DFT results

Ca₂Pd₄Zn₅ [Fmmm, no. 69] by r2SCAN (remark: metallic, and in good metals electrons carry most of the heat) → Pugh's ratio B/G 2.53, longitudinal sound velocity 4.38 km/s, speed of sound (transverse waves) 2.22 km/s, average speed of sound 2.49 km/s, Θ_D 282 K, κ_min 0.71 W/m-K
TlAgMnBr₆ [P312, no. 149] by r²SCAN+U+rVV10 → n(Tl 6s) per atom summed over filled states 1.3, occupied Tl 6s band centre relative to E_F -5.99 eV, n(Tl 6p) per atom summed over filled states 1.3, n(Ag 4d) per atom summed over filled states 9.8, occupied Ag 4d band centre relative to E_F -2.56 eV, n(Mn 3d) per atom summed over filled states 5.2